Calculated properties

* methylated amorphous SiO2 as a model for SiOCH, with 2.8 Si–CH3 nm⁻² and 1.4 OH nm⁻², reaction tBuCOOH → O2CtBu* + H* (by O-H scission, opening one of the surface's Si-O bonds; tBuCOOH = pivalic acid), supercell area of 1.45 nm²: rev-vdW-DF2//r²SCAN+rVV10 (remark: r2SCAN+rVV10 missed its lab check on barriers; one patch of a glass that a learned potential made; the slab may have a lower form) activation barrier from the adsorbed state 1.10 eV, apparent activation energy relative to the separated reactants 0.27 eV
* β-Si3N4(0001) surface with 6.0 NH2 and 6.0 NH groups per nm², etch step (*N)2(*NH)Si(NH2) + SF4(g) → (*N)2(*NH)SiF + SF3(NH2)(g) (SF4 replacing NH2), cell area 1.50 nm²: rev-vdW-DF2//r²SCAN+rVV10 (remark: r2SCAN+rVV10 missed its lab check on barriers) activation energy from the adsorbed state 1.39 eV, ETS relative to the separated reactants 0.76 eV, transition-state energy relative to the adsorbed products 2.87 eV
* hydroxylated monoclinic HfO2(-111), with 2.3 terminal OH and 2.3 bridging OH per nm², reaction O-H* + Hf(NEt2)4 → O-Hf(NEt2)3* + HNEt2 (first ligand exchange), 1.31 nm² cell: rev-vdW-DF2//r²SCAN+rVV10 (remark: r2SCAN+rVV10 missed its lab check on barriers; crowded by its periodic images) activation energy from the adsorbed state 0.01 eV, TS energy vs. separated reactants -1.59 eV, energy barrier of the reverse surface reaction, from adsorbed products 0.26 eV
* pristine Mo(110), reaction PhPO3H2 → C6H6O3P* + H* (by O-H scission; PhPO3H2 = phenylphosphonic acid), supercell area of 1.12 nm²: rev-vdW-DF2//r²SCAN+rVV10 (remark: r2SCAN+rVV10 missed its lab check on barriers) activation barrier from the adsorbed state 0.09 eV, apparent activation energy relative to the separated reactants -3.71 eV